Calculated properties

a mean-field microkinetic model on r2SCAN+rVV10//rev-vdW-DF2 (worse than guessing on published processes) run on thermal ALD of HfSi on Si-terminated HfSi(210) (axes b < c < a) from HfBr4, then Si3H8, doses: 10 Pa for 2 s then 100 Pa for 10 s, with 5 s purges (remark: this model missed its lab check; some by-products' volatility is assumed; no growth of HfSi; that may be false, as this functional puts deposition too far uphill) finished: net Hf growth per cycle at 400 °C = 0.00 atoms/nm², net Si growth per cycle at 400 °C = 0.00 atoms/nm²